formula	symmetry	system	functional	result
Pt$_2$AuSn$_4$	R$\bar{3}$m	+3% biaxial (0001) strain at constant perpendicular cell length	r²SCAN	average distance from each atom to its closest neighbor 2.807 angstrom; shortest Sn–X distance (X in the first shell) 2.760 angstrom; d$_{max}$ from Sn to its first coordination shell 3.020 angstrom
Ru$_3$GaC	Pm$\bar{3}$m	-	r²SCAN	Poisson's ratio (Hill) 0.284; longitudinal sound velocity v$_l$ (polycrystalline) 6.701 km/s; speed of sound (shear waves, polycrystal) 3.683 km/s; Debye temperature from elastic constants 523.1 K